First-principles data

Task: estimate the ωB97M-V/C-PCM//B3LYP-D4 result for the aqueous cleavage of the Si-Ge bond of SiH(GeH3)F-GeH3 (a cluster model of SiGe) by HF (3 further explicit waters, etchant at 1 mol/L, associative path) (remark: this method missed its lab check).
Answer: Gibbs energy of the first intermediate relative to the separated reactants (adduct, 25 °C) 46.5 kJ/mol

Q: What does DLPNO-CCSD(T)/CBS//B3LYP-D4 plus ωB97M-V/SMD solvation give for HF2⁻ attack on a SiF3-OSiH3 cluster representing SiO2 with Si–O bond rupture in aqueous medium (without additional explicit water molecules, etchant 1 mol L⁻¹, associative route) (remark: this method missed its lab check; with so few waters the separated reactants lie too high, so the etchant seems too reactive)?
A: The Gibbs energy of the first intermediate relative to the separated reactants (adduct, 25 °C) is -33.2 kJ/mol, the Gibbs energy of the second transition state relative to the separated reactants (Si-F forms and H transfer, 25 °C) is 37.2 kJ/mol, the Gibbs energy of the second intermediate relative to the separated reactants (adduct, 25 °C) is -43.9 kJ/mol, the Gibbs energy of the third transition state relative to the separated reactants (Si-O breaks, 25 °C) is -37.0 kJ/mol and the Gibbs energy of the product complex relative to the separated reactants (25 °C) is -55.9 kJ/mol.

Q: What does ωB97M-V/C-PCM//B3LYP-D4 give for the aqueous cleavage of the Si-O bond of SiF3-OSiF3 (a cluster model of SiO2) by HF2⁻ (3 further explicit waters, etchant at 1 mol/L, associative path) (remark: this method missed its lab check)?
A: The Gibbs energy of the first intermediate relative to the separated reactants (adduct, 25 °C) is -37.1 kJ/mol, the Gibbs energy of the second transition state relative to the separated reactants (Si-F forms and H transfer, 25 °C) is -25.2 kJ/mol, the Gibbs energy of the second intermediate relative to the separated reactants (adduct, 25 °C) is -42.9 kJ/mol, the Gibbs energy of the third transition state relative to the separated reactants (Si-O breaks and H transfer, 25 °C) is -39.7 kJ/mol and the Gibbs energy of the product complex relative to the separated reactants (25 °C) is -63.5 kJ/mol.

Q: What does ωB97M-V/C-PCM//B3LYP-D4 give for the reaction of SiF3-PH2 (a cluster model of phosphorus-doped silicon) with water in aqueous solution that cleaves the Si-P bond (in neat water with 3 additional explicit waters, associative route) (remark: this method missed its lab check)?
A: The Gibbs energy of the first intermediate relative to the separated reactants (adduct, 25 °C) is 19.8 kJ/mol, the Gibbs energy of the second intermediate relative to the separated reactants (adduct, 25 °C) is 26.5 kJ/mol, the Gibbs energy of the third transition state relative to the separated reactants (2 H transfers, 25 °C) is 51.5 kJ/mol, the Gibbs energy of the third intermediate relative to the separated reactants (adduct, 25 °C) is 13.0 kJ/mol, the Gibbs energy of the fourth intermediate relative to the separated reactants (adduct, 25 °C) is -30.8 kJ/mol and the Gibbs energy of the fifth transition state relative to the separated reactants (Si-P breaks and H transfer, 25 °C) is -22.0 kJ/mol.

Task: estimate the LC-ωPBE-D3(BJ)/SMD//B3LYP-D4 result for the aqueous cleavage of the Si-As bond of SiF3-AsH2 (a cluster model of arsenic-doped silicon) by HF2⁻ (3 further explicit waters, etchant at 1 mol/L, associative path) (remark: this method missed its lab check).
Answer: Gibbs energy of the first intermediate relative to the separated reactants (adduct, 25 °C) -6.2 kJ/mol, Gibbs energy of the second transition state relative to the separated reactants (Si-F forms and H transfer, 25 °C) 15.3 kJ/mol, Gibbs energy of the second intermediate relative to the separated reactants (adduct, 25 °C) -3.5 kJ/mol, Gibbs energy of the third transition state relative to the separated reactants (Si-As breaks and 2 H transfers, 25 °C) 1.5 kJ/mol and Gibbs energy of the product complex relative to the separated reactants (25 °C) -111.6 kJ/mol

Task: estimate the ωB97M-V/SMD//B3LYP-D4 result for the reaction SiF3-SiH2SiH3 + F⁻ (Si-Si cleavage, aqueous, Si cluster model) (associative attack at 1 molar etchant, with 3 more water molecules included explicitly) (remark: this method missed its lab check).
Answer: Gibbs energy of the first intermediate relative to the separated reactants (adduct, 25 °C) -28.1 kJ/mol, Gibbs energy of the second transition state relative to the separated reactants (Si-O forms, 25 °C) -7.3 kJ/mol, Gibbs energy of the second intermediate relative to the separated reactants (adduct, 25 °C) -13.5 kJ/mol, Gibbs energy of the third transition state relative to the separated reactants (Si-Si breaks, 25 °C) 40.5 kJ/mol, Gibbs energy of the third intermediate relative to the separated reactants (with the bond broken and a new group on the center, 25 °C) 19.7 kJ/mol and Gibbs energy of the fourth transition state relative to the separated reactants (2 H transfers, 25 °C) 19.9 kJ/mol

Task: estimate the ωB97M-V/C-PCM//B3LYP-D4 result for silicon nitride Si-N scission by HF2⁻ with NH4⁺ (aqueous, cluster model Si(OH)3-N(SiH3)2) (3 additional explicit water molecules, 1 M preassociated etchant, associative pathway) (remark: this method missed its lab check).
Answer: Gibbs energy of the first intermediate relative to the separated reactants (adduct, 25 °C) 30.1 kJ/mol